Computed values

| Compound | Symmetry | Theory | dNN(Al–P) [Å] | dNN(Na–P) [Å] | dNN(Cs–P) [Å] |
|---|---|---|---|---|---|
| Al1 Cs2 Na1 P2 | Ibam, orthorhombic | r2SCAN+rVV10 | 2.44 | 2.89 | 3.50 |